Computed values

At the r2SCAN+SOC level, free carriers (electrons) in PbCa$_3$ (No. 221) (remark: The undoped crystal's own electrons and holes change the coefficient by 10 μV/K or more up to 10²⁰ per cm³ at 300 K, up to 10²⁰ at 600 K and up to 10²⁰ at 900 K, and the second set's often at heavier doping and lower temperature too. Those values hang on the overlap, and on giving electrons and holes the same relaxation time. r2SCAN can close a real gap. HSE06 gives these bands no gap) shows a thermopower S with 1e+18 carriers/cm³ at 300 K of -15 μV K⁻¹, a thermopower S with 1e+19 carriers/cm³ at 300 K of -15 μV K⁻¹, a thermopower S with 1e+20 carriers/cm³ at 300 K of -19 μV K⁻¹ and a thermopower S with 1e+21 carriers/cm³ at 300 K of -20 μV K⁻¹.
According to r2SCAN+rVV10 and r2SCAN, GaInMgSe$_4$ (No. 82) has a k²_max (thickness-shear mode) of 1.6 %, a max. e31,f (clamped film) of 0.23 C m⁻² and a max. energy harvesting FoM of 0.63 GPa.
At the HSE06+SOC level, free carriers (electrons) in InSr$_3$P$_3$ (No. 62) shows a thermopower S with 1e+18 carriers/cm³ at 900 K of -579 μV K⁻¹, a thermopower S with 1e+19 carriers/cm³ at 900 K of -382 μV K⁻¹ and a thermopower S with 1e+20 carriers/cm³ at 900 K of -193 μV K⁻¹.
According to DFT (r2SCAN), Sr$_3$P$_3$N$_7$ (No. 13) has a static ε$_r$ of 12.6.
According to DFT (r2SCAN), WGaInO$_6$ (No. 163) has a one-dimensional rms displacement of In atoms at 0 K of 0.033 Å, a one-dimensional rms displacement of Ga atoms at 0 K of 0.038 Å, a one-dimensional rms displacement of W atoms at 0 K of 0.028 Å and a one-dimensional rms displacement of O atoms at 0 K of 0.053 Å.
At the r2SCAN+rVV10 level, HgPb$_2$O$_2$Cl$_2$ (No. 12) shows a formation energy per atom of -1.21 eV atom⁻¹.
According to DFT (r2SCAN), SrSbF$_7$ (No. 2) (absolute temperature 300 K) has a 3rd-order/2nd-order force ratio in percent for thermal displacements with classical statistics of 18, a 100 × τ$_{4ph}$⁻¹/τ$_{total}$⁻¹ for heat-carrying modes of 24 and a 100 × κ$_C$/(κ$_P$ + κ$_C$) of 30.
According to DFT (r2SCAN), ZrAg$_2$TeO$_6$ (No. 148) has a theoretical electronic band gap of 2.28 eV.
According to HSE06+SOC, AlRhRuTi (No. 216) has an intrinsic S at 300 K of 50 μV K⁻¹, an intrinsic S at 600 K of 36 μV K⁻¹ and an intrinsic S at 900 K of 47 μV K⁻¹.
According to DFT (r2SCAN), monoclinic FeGe has a one-dimensional rms displacement of Fe atoms at 298 K of 0.075 Å and a one-dimensional rms displacement of Ge atoms at 298 K of 0.084 Å.
At the DFT (r2SCAN) level, Cu$_2$SrF$_8$ (No. 82) (remark: without LO-TO splitting) shows a highest-frequency Γ mode without LO–TO splitting of 691 cm^-1.
At the DFT (r2SCAN) level, Au$_2$YSi$_2$ (No. 139) shows a λ of 0.39, a Σλ_ν/λ for the three lowest phonon branches (ν = 1–3) of 27 %, a SC transition temperature (Tc) of 0.17 K, a T$_c$ (anisotropic) of 0.19 K, a McMillan superconducting critical temperature of 0.20 K and a Tc (Allen-Dynes) of 0.20 K.